[r²SCAN+rVV10] CePtBi (F-43m, #216): average self-force constant of Ce = 134 N/m, average self-force constant of Pt = 71 N/m, average self-force constant of Bi = 112 N/m
[r2SCAN meta-GGA] Ba4HfO6 (R-3c, #167), at T = 300 K: cubic-to-harmonic force ratio in percent at classical thermal displacements = 17, 100 × τ_4ph⁻¹/τ_total⁻¹ for heat-carrying modes = 8, percentage of κ_lat carried by phonon coherences = 16